Calculated properties

formula	space group	system	method	result
cubic Fe5Al8(100) surface	I-43m	outermost layer 4 Al, subsurface 2 Fe	r2SCAN	tensile surface stress τ averaged over in-plane directions 1.7 N/m
stannite Cu2CdGeSe4(110) surface	I-42m	outermost layer Se, subsurface 2 Cu, from the bulk band edges	HSE06	E_vac − E_VBM 6.05 eV
monoclinic CaLaAl3O7(10-1) surface	P21	outermost layer O, subsurface CaAlO, from the bulk band edges	r2SCAN	EA 1.90 eV
monoclinic Gd2AlGe2(100) surface	C2/c	outermost layer Gd, subsurface Ge	r2SCAN	local moment on the gadolinium atoms nearest the surface 7.11 μ_B